Co$_{2}$Pt$_{2}$Cu$_{5}$ in Imm2, orthorhombic was studied in vdW-DF-C09 (remark: doubtful: it includes the strain energy of another functional's geometry), where its ΔE$_{mix}$ vs. I4/mmm Co$_{4}$Cu$_{5}$ and I4/mmm Pt$_{4}$Cu$_{5}$ equals -22.99 meV/atom.